Computed values

| Compound | Space group | observed | Functional | Remark | ΔE_f [eV atom⁻¹] |
|---|---|---|---|---|---|
| YWN3 | Pm | - | DFT-HSE06 | doubtful: it includes the strain energy of another functional's geometry | -0.98 |
| TaRh2Al3 | P4/mmm | - | SCAN | doubtful: it includes the strain energy of another functional's geometry | -0.97 |
| Sc3VRu4 | P4/mmm | - | DFT-PBEsol | - | -0.47 |
| CdYAsSe | R3m | - | mBEEF | - | -1.00 |
| ordered AlAs0.8Sb0.2 | R3m | - | DFT-PBEsol | - | -0.35 |
| Nb2W4Mo3 | P-3m1 | - | DFT-HSE06 | doubtful: it includes the strain energy of another functional's geometry | -0.05 |
| CaZn2 | Imma | formation enthalpy = -22.5 kcal/mol (298 K) | DFT-PBEsol | - | -0.28 |
| LiCa2AgCl6 | R3 | - | PET-MAD-S 1.6 (machine-learned potential) | - | -2.18 |
| Ru3RhAl4 | Cmmm | - | DFT-PBEsol | - | -0.76 |
| Co2Zn2Ge | P-3m1 | - | SCAN | - | -0.03 |
| Ca3AlN | Pm-3m | - | DFT-r2SCAN | - | -0.59 |
| InB3P4 | Cm | - | r2SCAN+rVV10 | doubtful: it includes the strain energy of another functional's geometry | -0.12 |